r²SCAN+rVV10 with HSE06 band edges predicts that a Fm$\bar{3}$m NdS(100)/I4/mcm Ba$_{3}$TiS$_{5}$(001) Schottky contact (remark: this method failed a lab check: a barrier's change between two metals on one substrate; 4f levels left out) has a Schottky barrier height for electrons of 0.30 eV and a Schottky barrier height for holes of 1.90 eV.

r²SCAN+rVV10 with HSE06 band edges predicts that a Pd(111)/lithiophosphate-structured Li$_{3}$PO$_{4}$(010) stack has a Schottky barrier height for electrons of 4.86 eV.

r²SCAN with HSE06 band edges predicts that AuCu in contact with Si(111) (remark: this method failed its lab check) has a Schottky barrier height for electrons of 0.66 eV and a Schottky barrier height for holes of 0.46 eV.

r²SCAN with HSE06 band edges predicts that Lu$_{3}$Si$_{5}$ in contact with Si(110), with Y segregation (remark: this method failed its lab check) has a Schottky barrier height for electrons of 0.76 eV and a Schottky barrier height for holes of 0.36 eV.

r²SCAN with HSE06 band edges gives TaIr in contact with GaN(0001) (remark: this method failed its lab check) a Schottky barrier height for electrons of 1.63 eV and a Schottky barrier height for holes of 1.52 eV.

r²SCAN+rVV10 with HSE06 band edges predicts that Cd(0001) on CdF2(111) (fluorite structure) has a Schottky barrier height for electrons of 0.23 eV.

r²SCAN with hybrid band edges gives amorphous Al0.9Sn0.1O1.55 on GaN (remark: a learned potential made the glass; this method failed a lab check: barrier for electrons) a conduction band discontinuity (insulator relative to the semiconductor) of 1.262 eV.

r²SCAN with HSE06 band edges gives YPb$_{2}$ in contact with AlN(0001) (remark: this method failed its lab check) a Schottky barrier height for electrons of 2.40 eV and a Schottky barrier height for holes of 3.21 eV.

r²SCAN with HSE06 band edges predicts that Y$_{5}$Si$_{3}$ in contact with 6H-SiC(0001) (remark: this method failed its lab check) has a Schottky barrier height for electrons of 0.85 eV and a Schottky barrier height for holes of 2.06 eV.

r²SCAN with HSE06 band edges gives TaRu in contact with 6H-SiC(000$\bar{1}$) (remark: this method failed its lab check) a Schottky barrier height for electrons of 0.85 eV and a Schottky barrier height for holes of 2.06 eV.

r²SCAN+rVV10 with HSE06 band edges predicts that an Imm2 Cu$_{2}$SnTe$_{3}$(010)/Ia$\bar{3}$ Lu$_{2}$O$_{3}$(110) Schottky contact (remark: this method failed a lab check: a barrier's change between two metals on one substrate) has a Schottky barrier height for electrons of 3.12 eV and a Schottky barrier height for holes of 2.60 eV.

r²SCAN+rVV10 with HSE06 band edges gives P63/mmc Nb4AlC3(0001) on R-3c Al2O3(0001) (remark: this method failed a lab check: a barrier's change between two metals on one substrate) a Schottky barrier height for electrons of 4.08 eV and a Schottky barrier height for holes of 4.11 eV.

r²SCAN with hybrid band edges predicts that the Pr$_{0.6}$Ga$_{0.4}$O$_{1.5}$–Si interface (remark: a learned potential made the glass; this method failed its lab check; 4f levels left out) has a conduction band discontinuity (insulator relative to the semiconductor) of 1.51 eV and a valence band discontinuity (barrier for holes) of 2.455 eV.

r²SCAN+rVV10 with HSE06 band edges predicts that an Ir(110) contact to monolayer TiS$_{3}$ (remark: the sheet didn't stay whole; this method failed a lab check: a barrier's change between two contacts, against spectra) has a Schottky barrier height for electrons of 0.222 eV and a Schottky barrier height for holes of 0.893 eV.

r²SCAN+rVV10 with HSE06 band edges predicts that a Pm$\bar{3}$m MgAg(100)/R$\bar{3}$c GaBO$_{3}$(10$\bar{1}$4) Schottky contact (remark: this method failed a lab check: a barrier's change between two metals on one substrate) has a Schottky barrier height for electrons of 1.66 eV and a Schottky barrier height for holes of 4.65 eV.

r²SCAN+rVV10 with HSE06 band edges gives a Ca(001)/bixbyite-structured Sc$_{2}$O$_{3}$(110) stack a Schottky barrier height for electrons of 0.97 eV.